| formula | space group | theory | remark | energy relative to the composition-weighted average of CrFePt6 and CrFePd6 in their P4/mmm forms [meV atom⁻¹] |
|---|---|---|---|---|
| CrFePd3Pt3 | Amm2 | MS-PBEl | doubtful: it includes the strain energy of another functional's geometry | -14.71 |